Calculated properties

formula & space group & theory & E_mix (ref. ZnO and MgO, both R3m) [meV/atom] \\
\hline
monoclinic ordered Mg0.625Zn0.375O & Pm & rigid-ion Morse (force field) & -0.359 \\